Computed values

HgCa₂Tl₃F₉ (space group P-3m1)
functional: r2SCAN
field gradient Vzz (Hg): 3.28 ×10²¹ V/m²
field gradient's asymmetry (Hg): 0.00

AuCu₄Sr₂Ge₃ (space group P-4m2)
functional: r2SCAN
quadrupole coupling size (Au): 255 MHz
highest NQR line (Au): 128 MHz

IrZr₂Si₂ (space group Immm)
functional: r2SCAN
field gradient Vzz (Ir): 10.0 ×10²¹ V/m²
field gradient's asymmetry (Ir): 0.09

rhombohedral AlBiO₃ (space group R3c)
functional: r2SCAN
hole polaron mass: 6.7 m_e

ZnAuAgPt (space group P4mm), gold-197 Mössbauer spectra
functional: r2SCAN
quadrupole splitting (Au): 0.81 mm/s
field gradient Vzz (Au): 7.65 ×10²¹ V/m²
field gradient's asymmetry (Au): 0.00

HgCuTeCl (space group Pbam)
functional: r2SCAN+rVV10
field gradient Vzz (Hg): -53.1 ×10²¹ V/m²
field gradient's asymmetry (Hg): 0.00

Ba8RhAu2 (space group C2/m)
functional: r2SCAN+rVV10
states at the Fermi level per eV per atom of its element (Ba 5d): 0.76
states at the Fermi level per eV per atom of its element (Rh 4d): 0.12
states at the Fermi level per eV per atom of its element (Au 5d): 0.033

Ca₈Sr₃Ba (space group Cm)
functional: r2SCAN
states at Fermi level: 0.44 per eV per atom
unenhanced Sommerfeld coefficient: 12.6 mJ/(mol K²)

IrNi₅ (space group C2/m)
functional: r2SCAN with spin–orbit coupling
magnetic anisotropy constant: 0.036 MJ/m³
magnetic anisotropy energy: 0.0025 meV per magnetic atom

BaC₄O₄ (space group I4/mcm), at T = 600 K
functional: r2SCAN
heat capacity weighted anharmonic linewidth percent of frequency: 4.1

Ba2Lu2O5 (space group P4/mmm), holes
functional: HSE06 with spin–orbit coupling
Seebeck coefficient at 900 K (doping 1e+18 per cm³): 849 μV/K
Seebeck coefficient at 900 K (doping 1e+19 per cm³): 651 μV/K
Seebeck coefficient at 900 K (doping 1e+20 per cm³): 454 μV/K
Seebeck coefficient at 900 K (doping 1e+21 per cm³): 264 μV/K

8H-ZnS (space group P63mc), electrons
functional: r2SCAN with spin–orbit coupling
highest power factor over relaxation time (900 K): 8.7 ×10¹⁰ W/(m K² s)

ZrCoCuS₄ (space group Imma), p-type transport
functional: HSE06 with spin–orbit coupling
Seebeck coefficient at 300 K (doping 1e+18 per cm³): 519 μV/K
Seebeck coefficient at 300 K (doping 1e+19 per cm³): 327 μV/K
Seebeck coefficient at 300 K (doping 1e+20 per cm³): 166 μV/K
Seebeck coefficient at 300 K (doping 1e+21 per cm³): 49 μV/K

Co₆Mn₅As (space group Immm)
functional: r2SCAN with spin–orbit coupling
magnetic anisotropy constant: 0.0034 MJ/m³
magnetic anisotropy energy: 0.0003 meV per magnetic atom

Fe₃YSi₂ (space group P6₃/mmc)
functional: r2SCAN with spin–orbit coupling
magnetic anisotropy constant: -0.61 MJ/m³
magnetic anisotropy energy: -0.11 meV per magnetic atom

Bi2AuF12 (space group P-1), 197Au Mössbauer spectrum
functional: r2SCAN+rVV10
quadrupole splitting (Au): -2.57 mm/s
field gradient Vzz (Au): -24.1 ×10²¹ V/m²
field gradient's asymmetry (Au): 0.14

Ag₃SbS₄ (space group Pmn2₁)
functional: HSE06 with spin–orbit coupling
undoped conductivity over relaxation time (600 K): 3.6e-05 ×10¹⁸ per Ω m s

Au₂PdZr (space group Pmmn)
functional: r2SCAN
field gradient Vzz (Au): 3.71 ×10²¹ V/m²
field gradient's asymmetry (Au): 0.98
quadrupole coupling size (Au): 49.0 MHz
highest NQR line (Au): 28.2 MHz

Al₄Ba₃O₉ (space group P-1), point defect Baᵢ, Δμ at the growth limit of lowest defect ΔHf
functional: r2SCAN with HSE06 band edges
remark: further charges may be stable
formation energy with Fermi level in mid gap: -0.67 eV

La5Pt4Au (space group Immm)
functional: r2SCAN
field gradient Vzz (Au): 7.40 ×10²¹ V/m²
field gradient's asymmetry (Au): 0.18
quadrupole coupling size (Au): 97.9 MHz
highest NQR line (Au): 49.2 MHz

Al₂GaLa₅ (space group I4/mcm)
functional: r2SCAN
field gradient Vzz (Ga): 0.33 ×10²¹ V/m²
field gradient's asymmetry (Ga): 0.00
quadrupole coupling size (Ga): 1.36 MHz
highest NQR line (Ga): 0.678 MHz
field gradient's asymmetry (Al): 0.38

Fe₂ZrHf (space group P4/mmm)
functional: r2SCAN
magnon bandwidth: 387 meV
fastest magnon speed: 74 km/s

AgHgSbSe2 (space group P21/m)
functional: HSE06 with spin–orbit coupling
undoped Seebeck coefficient (third, 600 K): 129 μV/K
undoped Seebeck coefficient (third, 900 K): 136 μV/K

Ir₂CoSr₂ (space group Immm)
functional: r2SCAN with spin–orbit coupling
magnetic anisotropy constant: 1.99 MJ/m³
magnetic anisotropy energy: 1.4 meV per magnetic atom